Calculated properties

Task: estimate the GGA-PBEsol result for orthorhombic NiSi (100) (Pnma) (10.2-Å-thick slab).
Answer: work function 4.9 eV
In the lab, NiSi (Pnma) shows a work function of 4.84 eV (approximate value).

Task: estimate the r2SCAN+rVV10 result for a two-dimensional structure of monoclinic NbS4Se2W2 (Cm) (1-layer slab) (remark: doubtful).
Answer: work function 5.9 eV